{"formula": "amorphous In-Ga-Zn-O (In:Ga:Zn = 2:1:2)", "case": "O atom (bonded to 2 In and 2 Zn; 3.05 Å from the defect) at an O vacancy with one H 2.2 Å away (charge -1; as H on metal; the missing O was bonded to 3 In and 1 Ga; the metals nearest to the vacant site are Ga at 1.6 Å, In at 2.2 Å, In at 2.5 Å, In at 2.5 Å and Ga at 3.4 Å)", "xc": "HSE06 on r²SCAN geometries", "remark": "such values missed their lab check; a learned potential made the glass; it may ionize in a larger cell; metals trap two of the electrons, and in HSE06 such forms are almost never as stable as charge +1", "quadrupole coupling C_Q of ¹⁷O [MHz]": 1.33}
{"formula": "amorphous In-Ga-O with In:Ga = 1:2", "case": "O atom (bonded to 2 In and 2 Ga at 1.90 to 2.38 Å), defect-free, quenched sample 6", "xc": "r²SCAN", "remark": "such values missed their lab check; a learned potential made the glass", "quadrupole coupling C_Q of ¹⁷O [MHz]": -2.30, "field-gradient asymmetry η": 0.17}
{"formula": "amorphous Ga-Zn-O with Ga:Zn = 5:1", "case": "O atom (bonded to 2 Ga and 1 Zn; 2.28 Å from the defect) at an O vacancy with one H 2.0 Å away (charge -1; as H on metal; the missing O was bonded to 3 Ga; the metals nearest to the vacant site are Ga at 1.2 Å, Ga at 1.5 Å, Ga at 2.9 Å, Ga at 3.3 Å and Ga at 3.5 Å)", "xc": "LAK on r²SCAN geometries", "remark": "such values missed their lab check; a learned potential made the glass; metals trap two of the electrons; includes a lasting rearrangement of the glass; the sign means little, as η is near 1", "quadrupole coupling C_Q of ¹⁷O [MHz]": -5.71}
{"formula": "amorphous In-Ga-Zn oxide (In:Ga:Zn = 3:2:1)", "case": "O atom (bonded to 1 In, 2 Ga and 1 Zn; 2.78 Å from the defect) at interstitial H (charge -1; as H on metal; nearest metals Ga at 1.7 Å, Ga at 1.9 Å, Ga at 2.8 Å, Ga at 2.9 Å and In at 3.3 Å)", "xc": "r²SCAN", "remark": "such values missed their lab check; a learned potential made the glass; usually not the lowest form at this charge", "quadrupole coupling C_Q of ¹⁷O [MHz]": 2.75, "field-gradient asymmetry η": 0.61}
{"formula": "amorphous In-Zn-O with In:Zn = 5:1", "case": "O atom (bonded to 4 In at 2.10 to 2.39 Å), defect-free, quenched sample 6", "xc": "HSE06 on r²SCAN geometries", "remark": "such values missed their lab check; a learned potential made the glass", "quadrupole coupling C_Q of ¹⁷O [MHz]": -4.46}
{"formula": "amorphous In-Ga-O with In:Ga = 1:1", "case": "O atom (bonded to 2 In and 1 Ga; to 1 In and 2 Ga without the defect; 3.86 Å from the defect) at interstitial H (charge -1; as a hydroxyl; nearest metals Ga at 2.6 Å, In at 2.6 Å, In at 2.6 Å, Ga at 3.1 Å and In at 3.2 Å)", "xc": "LAK on r²SCAN geometries", "remark": "such values missed their lab check; a learned potential made the glass; it may ionize in a larger cell; metals trap two of the electrons, and in HSE06 such forms are almost never as stable as charge +1; includes a lasting rearrangement of the glass", "quadrupole coupling C_Q of ¹⁷O [MHz]": 5.36}
{"formula": "amorphous In-Ga-Zn-O (In:Ga:Zn = 5:1:6)", "case": "O atom (bonded to 3 In and 1 Zn; 3.19 Å from the defect) at an O vacancy holding two H (charge 0; as two H on metals; the missing O was bonded to 4 Zn; nearest metals Zn at 1.9 Å, Zn at 1.9 Å, Zn at 1.9 Å, Zn at 2.2 Å and Ga at 3.5 Å)", "xc": "r²SCAN", "remark": "such values missed their lab check; a learned potential made the glass; the sign means little, as η is near 1", "quadrupole coupling C_Q of ¹⁷O [MHz]": 1.88, "field-gradient asymmetry η": 0.97}
{"formula": "amorphous In-Ga-Zn-O (In:Ga:Zn = 1:3:6)", "case": "O atom (neighbours Ga at 1.90 Å (which has 4 O), Zn at 1.99 Å (4 O), Zn at 2.07 Å (4 O), Zn at 2.10 Å (4 O); 2.2 Å from the defect) at an O vacancy (charge +2; the missing O was bonded to 2 Ga and 1 Zn; nearest metals Ga at 2.0 Å, Zn at 2.5 Å, Zn at 3.1 Å, Ga at 3.2 Å and Zn at 3.4 Å)", "xc": "r²SCAN", "remark": "such values missed their lab check; a learned potential made the glass; includes a lasting rearrangement of the glass", "quadrupole coupling C_Q of ¹⁷O [MHz]": -2.93, "field-gradient asymmetry η": 0.64}
{"formula": "amorphous In-Zn-O with In:Zn = 1:5", "case": "O atom (bonded to 2 In and 2 Zn; 3.59 Å from the defect) at an O vacancy holding one H (charge +1; as H on metal; the missing O was bonded to 1 In and 3 Zn; nearest metals In at 2.0 Å, Zn at 2.1 Å, Zn at 2.3 Å, Zn at 3.1 Å and Zn at 3.2 Å)", "xc": "LAK on r²SCAN geometries", "remark": "such values missed their lab check; a learned potential made the glass", "quadrupole coupling C_Q of ¹⁷O [MHz]": 3.48}
{"formula": "amorphous In-Zn-O with In:Zn = 2:1", "case": "O atom (bonded to 1 In and 3 Zn; 3.94 Å from the defect) at interstitial H (charge +1; as a hydroxyl; nearest metals Zn at 2.4 Å, Zn at 2.6 Å, In at 2.7 Å, In at 2.9 Å and In at 2.9 Å)", "xc": "LAK on r²SCAN geometries", "remark": "such values missed their lab check; a learned potential made the glass", "quadrupole coupling C_Q of ¹⁷O [MHz]": 1.24}
{"formula": "amorphous In-Zn-O with In:Zn = 1:3", "case": "O atom (bonded to 1 In and 3 Zn at 1.95 to 2.48 Å), defect-free, quenched sample 7", "xc": "r²SCAN", "remark": "such values missed their lab check; a learned potential made the glass", "quadrupole coupling C_Q of ¹⁷O [MHz]": 4.27, "field-gradient asymmetry η": 0.53}
{"formula": "amorphous In-Ga-Zn-O (In:Ga:Zn = 2:1:3)", "case": "O atom (bonded to 2 In and 2 Zn at 2.03 to 2.15 Å), defect-free, quenched sample 5", "xc": "r²SCAN", "remark": "such values missed their lab check; a learned potential made the glass", "quadrupole coupling C_Q of ¹⁷O [MHz]": 2.19, "field-gradient asymmetry η": 0.35}